Calculated properties

With HSE06, we obtain for Se at the Te position (site 3 of 4) in Bi4GeTe7 (space group P-3m1) (1 in 21) (remark: doubtful: it includes the strain energy of another functional's geometry) a substitution energy of -0.13 eV. Calculations on Sb4Se3Te3(010) surface (space group Immm) (9.1 Å film) with r²SCAN yield a work function of 4.32 eV. With r²SCAN, we obtain for Ga4SSe3 (space group Cm) (remark: doubtful: it includes the strain energy of another functional's geometry) a formation energy of -0.71 eV per atom. Calculations on Ruddlesden-Popper Sr3Fe2O6 (space group I4/mmm) with AM05 (remark: not the ground state) yield a net magnetic moment of 0.77 μB per atom.